Simulation summary

Calculations on BiSb (Fm-3m) with MS2 (remark: doubtful) yield a DOS near EF (about ±0.2 eV) of 0.246 states/eV per atom.